{"compound": "tetragonal K2TaNbO6", "space_group": "P4/mmm", "system": "+1.2% [001] uniaxial strain", "method": "PBE", "E_strained − E_unstrained [meV per atom]": 2.109, "tension-positive uniaxial stress [GPa]": 4.207}
{"compound": "orthorhombic CsAuSe", "space_group": "Cmcm", "system": "+1.2% [100] uniaxial strain", "method": "r2SCAN+D3(BJ)", "E_strained − E_unstrained [meV per atom]": 0.574, "tension-positive uniaxial stress [GPa]": 0.476}
{"compound": "monoclinic ZrTi3O8", "space_group": "P2/m", "system": "(010)-plane biaxial strain: -1%", "method": "PBEsol", "E_strained − E_unstrained [meV per atom]": 2.514, "average in-plane stress (σ_xx + σ_yy)/2 (tensile > 0) [GPa]": -3.714}
{"compound": "Bi2Se2Te", "system": "ultrathin sheet, biaxial strain ε_∥ = +1.5%", "method": "PBE+D3(BJ)", "E_strained − E_unstrained [meV per atom]": 3.417, "mean normal membrane stress (tension positive) [N/m]": 1.149}
{"compound": "Li5NCl2", "space_group": "R-3m", "system": "+0.75% uniaxial strain along [1-100]", "method": "optB88-vdW", "E_strained − E_unstrained [meV per atom]": 0.183, "tension-positive uniaxial stress [GPa]": 0.551}
{"compound": "monoclinic GeSi5N8", "space_group": "Pm", "system": "-2% [100] uniaxial strain", "method": "PET-OMat-S (machine-learned potential)", "E_strained − E_unstrained [meV per atom]": 3.863, "tension-positive uniaxial stress [GPa]": -5.546}
{"compound": "trigonal In3GaN3As", "space_group": "P3m1", "system": "(11-20)-plane biaxial strain: -1%", "method": "PBE", "E_strained − E_unstrained [meV per atom]": 1.574, "average in-plane stress (σ_xx + σ_yy)/2 (tensile > 0) [GPa]": -1.565}
{"compound": "rhombohedral SbI3", "space_group": "R-3", "system": "(0001)-plane biaxial strain: +2%", "method": "PBE+D3(BJ)", "E_strained − E_unstrained [meV per atom]": 2.792, "average in-plane stress (σ_xx + σ_yy)/2 (tensile > 0) [GPa]": 0.548}
{"compound": "RuPtNi2Si4", "space_group": "Pm", "system": "+3% uniaxial strain along [100], other dimensions held", "method": "PET-MAD-S 1.6 (machine-learned potential)", "E_strained − E_unstrained [meV per atom]": 10.05, "tension-positive uniaxial stress [GPa]": 7.767}
{"compound": "AlNbO4", "space_group": "Cmmm", "system": "+0.8% biaxial strain in the (010) plane", "method": "PBE", "E_strained − E_unstrained [meV per atom]": 2.073, "average in-plane stress (σ_xx + σ_yy)/2 (tensile > 0) [GPa]": 4.210}
{"compound": "tetragonal RbCuTiN2", "space_group": "P-4m2", "system": "(110)-plane biaxial strain: -1.6%", "method": "PBEsol", "E_strained − E_unstrained [meV per atom]": 5.328, "average in-plane stress (σ_xx + σ_yy)/2 (tensile > 0) [GPa]": -3.219}
{"compound": "Co5PdNi4", "space_group": "P3m1", "system": "-0.75% biaxial strain in the (0001) plane", "method": "SevenNet-0 (machine-learned potential)", "E_strained − E_unstrained [meV per atom]": 1.589, "average in-plane stress (σ_xx + σ_yy)/2 (tensile > 0) [GPa]": -2.987}
{"compound": "WMoS4", "system": "sheet, +3% uniaxial strain in its plane, at right angles to a shortest lattice vector", "method": "PET-OMat-S (machine-learned potential)", "E_strained − E_unstrained [meV per atom]": 9.324, "σ_2D (uniaxial, tensile positive) [N/m]": 3.384}
{"compound": "tetragonal V2RuFe", "space_group": "P4/mmm", "system": "(100)-plane biaxial strain: -1.6%", "method": "CHGNet 0.3.0 (machine-learned potential)", "E_strained − E_unstrained [meV per atom]": 2.211, "average in-plane stress (σ_xx + σ_yy)/2 (tensile > 0) [GPa]": -1.821}
{"compound": "orthorhombic In4P3As", "space_group": "Amm2", "system": "+4.5% [100]/[001] shear strain", "method": "PET-OMat-S+D3(BJ) (machine-learned potential)", "E_strained − E_unstrained [meV per atom]": 6.740, "shear stress [GPa]": 1.813}
{"compound": "monoclinic In3P2As", "space_group": "Cm", "system": "ε_biax = -3% in the (001) plane, all other strains zero", "method": "PBE", "E_strained − E_unstrained [meV per atom]": 22.75, "average in-plane stress (σ_xx + σ_yy)/2 (tensile > 0) [GPa]": -4.670}
{"compound": "orthorhombic Cu5NiSn2", "space_group": "Pmm2", "system": "+1.2% [001] uniaxial strain", "method": "PBEsol", "remark": "doubtful", "E_strained − E_unstrained [meV per atom]": 0.499}
{"compound": "orthorhombic HfZrNb2O8", "space_group": "Pmm2", "system": "(001)-plane biaxial strain: -0.5%", "method": "PBEsol", "E_strained − E_unstrained [meV per atom]": 1.008, "average in-plane stress (σ_xx + σ_yy)/2 (tensile > 0) [GPa]": -2.828}
{"compound": "monoclinic Co6HfZr2Si6", "space_group": "C2/m", "system": "(001)-plane biaxial strain: +1.6%", "method": "r2SCAN", "remark": "doubtful", "E_strained − E_unstrained [meV per atom]": 8.329}
{"compound": "rhombohedral Cd3ZnS3Se", "space_group": "R3m", "system": "(10-10)-plane biaxial strain: +2.4%", "method": "PET-OMat-S+D3(BJ) (machine-learned potential)", "E_strained − E_unstrained [meV per atom]": 7.488, "average in-plane stress (σ_xx + σ_yy)/2 (tensile > 0) [GPa]": 2.009}
{"compound": "Au2In3Sb", "space_group": "R3m", "system": "+2% biaxial strain in the (0001) plane", "method": "PBE", "remark": "doubtful", "E_strained − E_unstrained [meV per atom]": 4.706}
{"compound": "PbZrBr6", "system": "ultrathin sheet, biaxial strain ε_∥ = -3%", "method": "PET-OMAD-S (machine-learned potential)", "E_strained − E_unstrained [meV per atom]": 4.851, "mean normal membrane stress (tension positive) [N/m]": -0.478}
{"compound": "α-LiAlO2", "space_group": "R-3m", "system": "+1% [0001] uniaxial strain", "method": "PBEsol+D3(BJ)", "E_strained − E_unstrained [meV per atom]": 0.595, "tension-positive uniaxial stress [GPa]": 2.667}
{"compound": "tetragonal BiOBr", "space_group": "P4/nmm", "system": "-0.75% uniaxial strain along [100]", "method": "r2SCAN+D3(BJ)", "E_strained − E_unstrained [meV per atom]": 0.350, "tension-positive uniaxial stress [GPa]": -0.678}
{"compound": "tetragonal Ga2AlP3", "space_group": "I-4m2", "system": "(001)-plane biaxial strain: +0.75%", "method": "PBEsol", "E_strained − E_unstrained [meV per atom]": 0.879, "average in-plane stress (σ_xx + σ_yy)/2 (tensile > 0) [GPa]": 1.000}
{"compound": "tetragonal PbTiO3", "system": "+3% [110] uniaxial strain", "method": "PBEsol", "E_strained − E_unstrained [meV per atom]": 6.346}
{"compound": "monoclinic CoNiGeSi", "space_group": "P2_1", "system": "(100)-plane biaxial strain: -1%", "method": "MS2", "remark": "doubtful: it includes the strain energy of another functional's geometry", "E_strained − E_unstrained [meV per atom]": -5.032}
{"compound": "tetragonal SnPbSeTe", "space_group": "P4/mmm", "system": "+1.5% [001] uniaxial strain", "method": "LDA", "E_strained − E_unstrained [meV per atom]": 2.745, "tension-positive uniaxial stress [GPa]": 1.987}
{"compound": "cubic BaZrO3", "system": "+1.5% [001] uniaxial strain", "method": "r2SCAN", "E_strained − E_unstrained [meV per atom]": 2.678, "tension-positive uniaxial stress [GPa]": 3.983}
{"compound": "tetragonal KAlTe2", "space_group": "I4/mcm", "system": "(001)-plane biaxial strain: -2%", "method": "BLYP+D3", "E_strained − E_unstrained [meV per atom]": 4.443, "average in-plane stress (σ_xx + σ_yy)/2 (tensile > 0) [GPa]": -1.115}
{"compound": "BaSrTi2O6", "space_group": "Cm", "system": "+4.5% shear strain between [100] and [010]", "method": "PET-OMat-S (machine-learned potential)", "E_strained − E_unstrained [meV per atom]": 1.057, "shear stress [GPa]": 0.890}
{"compound": "orthorhombic Ag2Co2AlGaO6", "space_group": "Pmm2", "system": "(001)-plane biaxial strain: -1.2%", "method": "CHGNet 0.3.0 (machine-learned potential)", "remark": "not the ground state; doubtful: it relaxed to a cell whose proportions differ from the given one's by over 8%", "E_strained − E_unstrained [meV per atom]": 2.288, "average in-plane stress (σ_xx + σ_yy)/2 (tensile > 0) [GPa]": -2.305}